{"formula": "LN-type ZnSnO3", "case": "(11-20) slab", "xc": "r2SCAN+rVV10", "semilocal electron affinity χ = E_vac − E_C [eV]": 5.79, "ionization potential (semilocal DFT) [eV]": 7.79}
{"formula": "orthorhombic MgCd2S3", "sg": "Cmc21", "case": "(100) slab", "xc": "r²SCAN", "semilocal electron affinity χ = E_vac − E_C [eV]": 4.27, "ionization potential (semilocal DFT) [eV]": 6.67}
{"formula": "beta-Pb3V2O8", "case": "(100) slab", "xc": "r²SCAN", "semilocal electron affinity χ = E_vac − E_C [eV]": 2.43, "ionization potential (semilocal DFT) [eV]": 5.79}
{"formula": "TeSO4", "sg": "Cc", "case": "(010) surface", "xc": "r²SCAN", "semilocal electron affinity χ = E_vac − E_C [eV]": 3.86, "ionization potential (semilocal DFT) [eV]": 7.31}
{"formula": "α-AlAsO4", "case": "(01-12) slab", "xc": "r2SCAN+rVV10", "semilocal electron affinity χ = E_vac − E_C [eV]": 3.57, "ionization potential (semilocal DFT) [eV]": 8.57}
{"formula": "orthorhombic KClO4", "case": "(001) slab", "xc": "r2SCAN+rVV10", "semilocal electron affinity χ = E_vac − E_C [eV]": 1.03, "ionization potential (semilocal DFT) [eV]": 7.83}
{"formula": "tetragonal Li2SrGeTe4", "sg": "I-42m", "case": "(100) slab", "xc": "r2SCAN+rVV10", "remark": "about 1.1 eV less on a face of like energy", "semilocal electron affinity χ = E_vac − E_C [eV]": 5.32, "ionization potential (semilocal DFT) [eV]": 5.51}
{"formula": "tetragonal Tl2CdSnTe4", "sg": "I-42m", "case": "(110) slab", "xc": "r2SCAN+rVV10", "remark": "about 1.0 eV more on a face of like energy", "semilocal electron affinity χ = E_vac − E_C [eV]": 3.83, "ionization potential (semilocal DFT) [eV]": 4.36}
{"formula": "calcite-type GaBO3", "sg": "R-3c", "case": "(10-14) surface", "xc": "r2SCAN+rVV10", "semilocal electron affinity χ = E_vac − E_C [eV]": 3.40, "ionization potential (semilocal DFT) [eV]": 8.51}
{"formula": "tetragonal MgAl2GeN4", "sg": "I-42m", "case": "(110) slab", "xc": "r2SCAN+rVV10", "remark": "from the mean of two faces 0.8 eV apart", "semilocal electron affinity χ = E_vac − E_C [eV]": 2.23, "ionization potential (semilocal DFT) [eV]": 6.18}
{"formula": "rhombohedral ThNCl", "sg": "R-3m", "case": "(0001) slab", "xc": "r2SCAN+rVV10", "semilocal electron affinity χ = E_vac − E_C [eV]": 3.75, "ionization potential (semilocal DFT) [eV]": 6.09}
{"formula": "monoclinic NiWO4", "sg": "P2/c", "case": "(010) slab", "xc": "r2SCAN+U+rVV10", "semilocal electron affinity χ = E_vac − E_C [eV]": 3.80, "ionization potential (semilocal DFT) [eV]": 6.92}
{"formula": "cubic BaNb2O6", "sg": "Fm-3m", "case": "(100) slab", "xc": "r²SCAN", "remark": "the crystal distorts in a learned potential", "semilocal electron affinity χ = E_vac − E_C [eV]": 3.44, "ionization potential (semilocal DFT) [eV]": 5.31}
{"formula": "skutterudite CoSb3", "case": "(100) slab", "xc": "r2SCAN+rVV10", "semilocal electron affinity χ = E_vac − E_C [eV]": 4.28, "ionization potential (semilocal DFT) [eV]": 4.77}
{"formula": "LiMnO(AsO4)", "sg": "P-1", "case": "(110) surface", "xc": "r2SCAN+U+rVV10", "remark": "about 0.6 eV more on a face of like energy", "semilocal electron affinity χ = E_vac − E_C [eV]": 5.99, "ionization potential (semilocal DFT) [eV]": 7.62}
{"formula": "monoclinic Y2OS2", "sg": "P21/c", "case": "(011) slab", "xc": "r2SCAN+rVV10", "remark": "about 0.7 eV more on a face of like energy", "semilocal electron affinity χ = E_vac − E_C [eV]": 2.76, "ionization potential (semilocal DFT) [eV]": 5.67}
{"formula": "monoclinic GdV3O9", "sg": "P21/m", "case": "(021) slab", "xc": "r2SCAN+rVV10", "remark": "the crystal distorts in a learned potential", "semilocal electron affinity χ = E_vac − E_C [eV]": 6.48, "ionization potential (semilocal DFT) [eV]": 7.68}
{"formula": "orthorhombic Ca2MoO4", "sg": "Pbca", "case": "(001) slab", "xc": "r²SCAN", "semilocal electron affinity χ = E_vac − E_C [eV]": 1.55, "ionization potential (semilocal DFT) [eV]": 2.04}
{"formula": "ScV3O9", "sg": "P21", "case": "(10-2) surface", "xc": "r2SCAN+rVV10", "semilocal electron affinity χ = E_vac − E_C [eV]": 5.94, "ionization potential (semilocal DFT) [eV]": 7.99}
{"formula": "rhombohedral ordered ZnSe0.25S0.75", "sg": "R3m", "case": "(11-20) slab", "xc": "r2SCAN+rVV10", "semilocal electron affinity χ = E_vac − E_C [eV]": 3.80, "ionization potential (semilocal DFT) [eV]": 5.94}
{"formula": "trigonal RbK2ScV2O8", "sg": "P-3m1", "case": "(0001) slab", "xc": "r2SCAN+rVV10", "semilocal electron affinity χ = E_vac − E_C [eV]": 2.67, "ionization potential (semilocal DFT) [eV]": 6.19}
{"formula": "tetragonal CuIn3Sb2Te2", "sg": "P-4m2", "case": "(001) slab", "xc": "r2SCAN+rVV10", "semilocal electron affinity χ = E_vac − E_C [eV]": 4.72, "ionization potential (semilocal DFT) [eV]": 4.84}
{"formula": "MgHgSe2", "sg": "Pmn21", "case": "(010) surface", "xc": "r²SCAN", "semilocal electron affinity χ = E_vac − E_C [eV]": 5.08, "ionization potential (semilocal DFT) [eV]": 5.95}
{"formula": "cubic CoSbSe", "sg": "P213", "case": "(100) slab", "xc": "r2SCAN+rVV10", "semilocal electron affinity χ = E_vac − E_C [eV]": 4.55, "ionization potential (semilocal DFT) [eV]": 5.25}
{"formula": "TlBiTe2", "sg": "R-3m", "case": "(0001) surface", "xc": "r2SCAN+rVV10", "semilocal electron affinity χ = E_vac − E_C [eV]": 3.46, "ionization potential (semilocal DFT) [eV]": 3.89}
{"formula": "KMgP", "sg": "P4/nmm", "case": "(001) surface", "xc": "r2SCAN+rVV10", "semilocal electron affinity χ = E_vac − E_C [eV]": -0.46, "ionization potential (semilocal DFT) [eV]": 2.03}
{"formula": "orthorhombic Ca2MnO4", "sg": "Cmce", "case": "(100) slab", "xc": "r2SCAN+rVV10", "semilocal electron affinity χ = E_vac − E_C [eV]": 2.80, "ionization potential (semilocal DFT) [eV]": 4.30}
{"formula": "tetragonal Mg(AsF6)2", "sg": "P-4m2", "case": "(001) slab", "xc": "r2SCAN+rVV10", "semilocal electron affinity χ = E_vac − E_C [eV]": 4.48, "ionization potential (semilocal DFT) [eV]": 10.70}
{"formula": "monoclinic SrSb2O4", "sg": "C2/m", "case": "(100) slab", "xc": "r2SCAN+rVV10", "semilocal electron affinity χ = E_vac − E_C [eV]": 2.11, "ionization potential (semilocal DFT) [eV]": 5.38}
{"formula": "orthorhombic TlV2SbO8", "sg": "Pnma", "case": "(101) slab", "xc": "r²SCAN", "semilocal electron affinity χ = E_vac − E_C [eV]": 4.02, "ionization potential (semilocal DFT) [eV]": 7.49}
{"formula": "Hg2TeBr3", "sg": "P21/c", "case": "(10-2) surface", "xc": "r2SCAN+rVV10", "semilocal electron affinity χ = E_vac − E_C [eV]": 4.81, "ionization potential (semilocal DFT) [eV]": 6.95}
{"formula": "Na2Mg3F8", "sg": "C2/m", "case": "(100) surface", "xc": "r2SCAN+rVV10", "semilocal electron affinity χ = E_vac − E_C [eV]": -0.42, "ionization potential (semilocal DFT) [eV]": 7.22}